Calculated properties

- a-Si3N4 with 4.3 NH2/nm² and 4.3 NH/nm², reaction N-H* + AlMe2(OiPr) → N-AlMe2* + iPrOH (AlMe2(OiPr) = isopropoxodimethylaluminium), surface cell area 1.16 nm², p = 10 Pa: transition-state theory on HSE06-D3(BJ)//r2SCAN+rVV10 (remark: r2SCAN+rVV10 missed its lab check on sticking probabilities; a lower path may exist; its edge-sharing tetrahedra may be unusually reactive; one patch of a glass that a learned potential made; the slab has a lower form) log10 of the site-normalised net rate (s⁻¹) at 150 °C, parallel reactions not considered 3.7, log10 of the site-normalised net rate (s⁻¹) at 250 °C, parallel reactions not considered 4.3, log10 of the site-normalised net rate (s⁻¹) at 350 °C, parallel reactions not considered 4.3, log10 of the site-normalised net rate (s⁻¹) at 450 °C, parallel reactions not considered 4.3